First-principles data

## cubic In$_4$PdNi$_3$ [Im$\bar{3}$m]
HSE06 results
remark: doubtful: it includes the strain energy of another functional's geometry
energy of mixing from PdIn and NiIn in the Pm-3m structure: 24.03 meV/atom

## monoclinic Al$_2$In$_3$Sc$_3$N$_8$ [P2/m], uniaxial strain ∥ [010]: -3%
PET-OMAD-S (machine-learned potential) results
volume: 11 Å³/atom

## cubic Fe$_3$Ge [Pm$\bar{3}$m]
PBEsol results
calculated band gap: 0.0 eV

## trigonal Li$_3$FrS$_2$ [P$\bar{3}$m1]
PET-MAD-S 1.6 (machine-learned potential) results
shear modulus (Hill average): 3.05 GPa
Young's modulus (Hill average): 8.02 GPa
elastic constant C11: 13.77 GPa
elastic constant C12: 7.04 GPa
elastic constant C13: 6.34 GPa
elastic constant C33: 6.27 GPa